{"formula": "SnMnF6", "sg": "R-3", "xc": "r2SCAN", "ρ_calc [g/cm3]": 4.14, "energy above the convex hull of competing phases [meV atom⁻¹]": -89, "cohesion energy [eV atom⁻¹]": 4.29, "measured": "density = 3.99 g/cm³ (LiSbF6 type, from X-ray cell)"}
{"formula": "sodalite-type tetracalcium trialuminate", "xc": "r2SCAN", "ρ_calc [g/cm3]": 2.59, "energy above the convex hull of competing phases [meV atom⁻¹]": 38, "cohesion energy [eV atom⁻¹]": 6.19, "measured": "density = 2.5 g/cm³ (sodalite type, single crystal, directly measured density)"}
{"formula": "In3Zn2Nd2", "sg": "Cmcm", "xc": "r2SCAN", "ρ_calc [g/cm3]": 7.42, "energy above the convex hull of competing phases [meV atom⁻¹]": 36, "DOS(EF) [per eV per atom]": 0.29}
{"formula": "Ga2MgN2", "sg": "R-3m", "xc": "r2SCAN", "ρ_calc [g/cm3]": 5.48, "energy above the convex hull of competing phases [meV atom⁻¹]": -1, "cohesion energy [eV atom⁻¹]": 4.05}
{"formula": "Rb2HgAsBr6", "sg": "Fm-3m", "xc": "r2SCAN+rVV10", "ρ_calc [g/cm3]": 4.63, "energy above the convex hull of competing phases [meV atom⁻¹]": 76, "cohesion energy [eV atom⁻¹]": 2.47, "DOS(EF) [per eV per atom]": 0.19}
{"formula": "sodium orthostannate (Na4SnO4)", "sg": "P-1", "xc": "r2SCAN", "ρ_calc [g/cm3]": 3.42, "energy above the convex hull of competing phases [meV atom⁻¹]": 26, "cohesion energy [eV atom⁻¹]": 3.81}
{"formula": "Al2BaSb2O7", "sg": "R32", "xc": "r2SCAN+rVV10", "ρ_calc [g/cm3]": 4.46, "energy above the convex hull of competing phases [meV atom⁻¹]": 28, "cohesion energy [eV atom⁻¹]": 5.51}
{"formula": "ZnCu2SiSeS3", "sg": "P1", "xc": "r2SCAN+rVV10", "ρ_calc [g/cm3]": 4.45, "energy above the convex hull of competing phases [meV atom⁻¹]": 4, "cohesion energy [eV atom⁻¹]": 3.95}
{"formula": "TiPb15O17", "sg": "Pmm2", "xc": "r2SCAN", "ρ_calc [g/cm3]": 8.78, "energy above the convex hull of competing phases [meV atom⁻¹]": 6, "cohesion energy [eV atom⁻¹]": 4.32}
{"formula": "CaCdSe2", "sg": "P4/nmm", "xc": "r2SCAN+rVV10", "ρ_calc [g/cm3]": 5.32, "energy above the convex hull of competing phases [meV atom⁻¹]": 46, "cohesion energy [eV atom⁻¹]": 3.72}
{"formula": "Ni2Se3", "sg": "P-31c", "xc": "r2SCAN+rVV10", "ρ_calc [g/cm3]": 6.84, "energy above the convex hull of competing phases [meV atom⁻¹]": 30, "cohesion energy [eV atom⁻¹]": 3.92, "DOS(EF) [per eV per atom]": 0.43}
{"formula": "AsTeSe3", "sg": "P2_1/m", "xc": "r2SCAN+rVV10", "ρ_calc [g/cm3]": 5.56, "energy above the convex hull of competing phases [meV atom⁻¹]": 87, "cohesion energy [eV atom⁻¹]": 2.72, "DOS(EF) [per eV per atom]": 0.20}
{"formula": "Y5Ge2Sb2", "sg": "Cmce", "xc": "r2SCAN", "ρ_calc [g/cm3]": 5.78, "energy above the convex hull of competing phases [meV atom⁻¹]": 8, "cohesion energy [eV atom⁻¹]": 4.87, "DOS(EF) [per eV per atom]": 0.77}
{"formula": "TiScAs", "sg": "P4/nmm", "xc": "r2SCAN+rVV10", "ρ_calc [g/cm3]": 5.25, "energy above the convex hull of competing phases [meV atom⁻¹]": -62, "cohesion energy [eV atom⁻¹]": 5.21, "DOS(EF) [per eV per atom]": 0.78}
{"formula": "GaZn2AgO4", "sg": "I-42m", "xc": "r2SCAN", "ρ_calc [g/cm3]": 6.15, "energy above the convex hull of competing phases [meV atom⁻¹]": 79, "cohesion energy [eV atom⁻¹]": 3.95}
{"formula": "CeCa2O4", "sg": "Pbam", "xc": "r2SCAN", "ρ_calc [g/cm3]": 4.66, "energy above the convex hull of competing phases [meV atom⁻¹]": 39, "cohesion energy [eV atom⁻¹]": 6.18}
{"formula": "AlPt2Pa", "sg": "P6_3/mmc", "xc": "r2SCAN", "ρ_calc [g/cm3]": 14.23, "energy above the convex hull of competing phases [meV atom⁻¹]": -28, "cohesion energy [eV atom⁻¹]": 6.45, "DOS(EF) [per eV per atom]": 0.67}
{"formula": "Ga2Sr2S5", "sg": "Pbca", "xc": "r2SCAN+rVV10", "ρ_calc [g/cm3]": 3.79, "energy above the convex hull of competing phases [meV atom⁻¹]": 1, "cohesion energy [eV atom⁻¹]": 4.45}
{"formula": "SnCaF4", "sg": "P4/nmm", "xc": "r2SCAN", "ρ_calc [g/cm3]": 4.36, "energy above the convex hull of competing phases [meV atom⁻¹]": 100, "cohesion energy [eV atom⁻¹]": 4.71}
{"formula": "AlPtO4", "sg": "I4_1md", "xc": "r2SCAN", "ρ_calc [g/cm3]": 8.03, "energy above the convex hull of competing phases [meV atom⁻¹]": 13, "cohesion energy [eV atom⁻¹]": 5.12}
{"formula": "Ga2Se5", "sg": "I4/m", "xc": "r2SCAN+rVV10", "ρ_calc [g/cm3]": 5.21, "energy above the convex hull of competing phases [meV atom⁻¹]": 39, "cohesion energy [eV atom⁻¹]": 3.25}
{"formula": "chalcopyrite silver indium diselenide", "xc": "r2SCAN+rVV10", "ρ_calc [g/cm3]": 5.73, "energy above the convex hull of competing phases [meV atom⁻¹]": -18, "cohesion energy [eV atom⁻¹]": 3.30, "measured": "density = 5.82 g/cm³ (chalcopyrite, 298 K), cohesive energy = 3.122 eV per atom (mass spectrometry)"}
{"formula": "wolframite-type NiMoO4", "sg": "P2/c", "xc": "r2SCAN+U", "ρ_calc [g/cm3]": 5.70, "energy above the convex hull of competing phases [meV atom⁻¹]": -65}
{"formula": "HfPbS3", "sg": "Pnma", "xc": "r2SCAN", "ρ_calc [g/cm3]": 6.59, "energy above the convex hull of competing phases [meV atom⁻¹]": -14, "cohesion energy [eV atom⁻¹]": 4.97, "measured": "density = 6.84 g/cm³ (orthorhombic, X-ray density)"}